DFT results

With PBE, we obtain for trigonal CuLaO₂ (#156) an enthalpy of formation of -1.98 eV per atom.

With PET-MAD-S 1.6 (machine-learned potential), we obtain for monoclinic In₃Mg₃Si₂ (#6) an enthalpy of formation of 0.09 eV per atom.

With PBEsol+D3(BJ), we obtain for trigonal ordered InP₀.₅As₀.₅ (#156) an enthalpy of formation of -0.13 eV per atom.

Calculations on orthorhombic ordered Zr₀.₅Ti₀.₅H (#47) with PW91 (remark: doubtful: it includes the strain energy of another functional's geometry) yield an enthalpy of formation of -0.39 eV per atom.

Calculations on tetragonal RuNb with r²SCAN yield an enthalpy of formation of -0.24 eV per atom.

Calculations on cubic nickel arsenide (NiAs) (#216) with PBE yield an enthalpy of formation of 0.04 eV per atom. Experimentally, NiAs (P63/mmc) has a formation enthalpy of -73.3 kJ/mol (298.15 K).

With LDA, we obtain for Ni2In-type InCu₂ (remark: doubtful: it includes the strain energy of another functional's geometry) an enthalpy of formation of 0.08 eV per atom. Measurements on it find a formation enthalpy of -24 kJ/mol (η).

With r²SCAN, we obtain for orthorhombic Ti₃TaSi₄ (#47) (remark: doubtful: it includes the strain energy of another functional's geometry) an enthalpy of formation of -0.44 eV per atom.

Calculations on rhombohedral HfSiC₂ (#160) with PBEsol yield an enthalpy of formation of -0.02 eV per atom.

With SevenNet-0 (machine-learned potential), we obtain for cubic Ga₄ZnMgN₄F₄ (#216) an enthalpy of formation of -1.06 eV per atom.

With PW91, we obtain for cubic niobium phosphide (NbP) (#225) an enthalpy of formation of -0.66 eV per atom.

Calculations on tetragonal V₂ScAgO₆ (#123) with PBE (remark: doubtful: it includes the strain energy of another functional's geometry) yield an enthalpy of formation of -2.17 eV per atom.

Calculations on rhombohedral Nb₂LiNaO₆ (#155) with MACE-MPA-0 (machine-learned potential) yield an enthalpy of formation of -2.57 eV per atom.

With PBEsol, we obtain for Ba2LaIrO6 (R-3) (remark: doubtful: it includes the strain energy of another functional's geometry) an enthalpy of formation of -2.37 eV per atom.

With PBE+U, we obtain for rhombohedral ZnEu₂B₆O₁₂ (#148) an enthalpy of formation of -2.88 eV per atom.

With PET-OMat-S (machine-learned potential), we obtain for Ni4GeSi3 (Pm) an enthalpy of formation of -0.42 eV per atom.